Calculated properties

## gas-phase dissociative ionization e⁻ + GaMe2(dmae) → GaMe(dmae) + CH3⁺ + 2 e⁻, dmae: 2-dimethylaminoethoxo
r2SCAN-D4//ωB97X-D3(BJ) results
remark: not checked against measurements
thermodynamic threshold energy at 0 K: 13.17 eV

## gas-phase dissociative ionization e⁻ + SnHEt2 → SnEt2⁺ + H + 2 e⁻
r2SCAN-D4//ωB97X-D3(BJ) results
remark: not checked against measurements
thermodynamic threshold energy at 0 K: 9.31 eV

## the gas-phase ion-pair formation e⁻ + GaMe(dmae) → GaMe⁺ + dmae⁻ + e⁻, dmae: 2-dimethylaminoethoxo
ωB97M-V//ωB97X-D3(BJ) results
remark: not checked against measurements
thermodynamic threshold energy at 0 K: 8.84 eV

## gas-phase dissociative electron attachment e⁻ + GaCl3(NCMe) → GaCl2(NCMe)⁻ (as loosely held pieces) + Cl, NCMe: acetonitrile
PBE0-D3(BJ)//ωB97X-D3(BJ) results
remark: not checked against measurements
thermodynamic threshold energy at 0 K: 1.43 eV

## gas-phase negative ion formation via e⁻ + SnHBr3 → SnBr3⁻ + H
PBE0-D3(BJ)//ωB97X-D3(BJ) results
remark: not checked against measurements
thermodynamic threshold energy at 0 K: -1.25 eV

## gas-phase dissociative electron attachment e⁻ + CF3OCF=CF2 → CF3O⁻ + C2F3, parent molecule: perfluoro(methyl vinyl ether)
ωB97M-V//ωB97X-D3(BJ) results
remark: not checked against measurements
thermodynamic threshold energy at 0 K: 0.37 eV

## the gas-phase dissociative ionization e⁻ + SnF4(C2H4) → SnF3(C2H4) + F⁺ + 2 e⁻
ωB97M-V//ωB97X-D3(BJ) results
remark: not checked against measurements
thermodynamic threshold energy at 0 K: 22.03 eV

## the gas-phase dissociative ionization e⁻ + Mo(CO)(PMe3) → Mo(CO)⁺ + PMe3 + 2 e⁻
r2SCAN-D4//ωB97X-D3(BJ) results
remark: not checked against measurements
thermodynamic threshold energy at 0 K: 8.32 eV

## electron-impact fragmentation of RuH(PF3)4 gas into the positive ion RuH(PF3)3⁺ and the negative ion PF3⁻
B2GP-PLYP-D3(BJ)//ωB97X-D3(BJ) results
remark: not checked against measurements
thermodynamic threshold energy at 0 K: 9.63 eV

## the gas-phase dissociative electron attachment e⁻ + InMe2(iPr) → InMe2⁻ + iPr
PBE0-D3(BJ)//ωB97X-D3(BJ) results
remark: not checked against measurements
thermodynamic threshold energy at 0 K: 0.97 eV

## ionizing electron–Zr(SH)3 collision producing Zr(SH)2 + SH⁺ + 2e in the gas phase
PBE0-D3(BJ)//ωB97X-D3(BJ) results
remark: not checked against measurements; a ground state's spin is unsure
thermodynamic threshold energy at 0 K: 14.30 eV

## gas-phase dissociative ionization e⁻ + NHEt → CH2=NH⁺ + CH3 + 2 e⁻, parent molecule: ethylaminyl radical
CCSD(T)//ωB97X-D3(BJ) results
remark: not checked against measurements
thermodynamic threshold energy at 0 K: 10.72 eV

## the gas-phase dissociative electron attachment e⁻ + MoCl2(OH) → MoCl2 + OH⁻
B2GP-PLYP-D3(BJ)//ωB97X-D3(BJ) results
remark: not checked against measurements
thermodynamic threshold energy at 0 K: 2.58 eV

## the gas-phase dissociative electron attachment e⁻ + VF5 → VF4⁻ + F
r2SCAN-D4//ωB97X-D3(BJ) results
remark: not checked against measurements
thermodynamic threshold energy at 0 K: 0.86 eV

## dissociative ionization of gas-phase SiF(OH)3 by electron impact to give Si(OH)3⁺ + F + 2e⁻
CCSD(T)//ωB97X-D3(BJ) results
remark: not checked against measurements
thermodynamic threshold energy at 0 K: 13.80 eV

## gas-phase negative ion formation via e⁻ + CFCl → CCl⁻ + F
ωB97M-V//ωB97X-D3(BJ) results
remark: not checked against measurements
thermodynamic threshold energy at 0 K: 3.86 eV